{"formula": "fluorinated monoclinic ZrO2(-111), with 18.0 F per nm²", "case": "top Zr atom (originally bonded to 6 F; already out on the surface, 6.4 Å from its lattice site) carrying 4 CH3COO (the surface has 4 F fewer), in a rebuilt form of the surface, 1.33 nm² cell", "xc": "r2SCAN+rVV10", "remark": "includes a rearrangement of the surface; the surface has many rebuilt forms, and lower ones may exist; the surface is metastable, as it has a lower form", "q_Bader(Zr) [e]": 2.81, "combined Bader charge of the ligands [e]": -2.61, "outward displacement of the Zr atom [Å]": -0.36, "minimum bond length of the Zr atom to the surface [Å]": 2.11, "number of unbroken bonds between the Zr atom and the surface": 2}